First-principles data

formula & space group & functional & result \\
\hline
Ba3ZrRu2O9 & P-3m1 & MACE-MPA-0 (machine-learned potential) & shear modulus (Hill average) 69.65 GPa; Young's modulus (Hill average) 181.9 GPa; elastic constant C11 250.8 GPa; elastic constant C12 110.1 GPa; elastic constant C13 107.0 GPa; elastic constant C33 256.6 GPa \\
Hf2GeSiO8 & Cmm2 & SevenNet-l3i5 (machine-learned potential) & shear modulus (Hill average) 116.2 GPa; Young's modulus (Hill average) 295.0 GPa; Poisson's ratio (Hill average) 0.270; longitudinal speed of sound in a polycrystal 6.982 km/s; transverse speed of sound in a polycrystal 3.921 km/s; elastic Debye temperature 589.0 K \\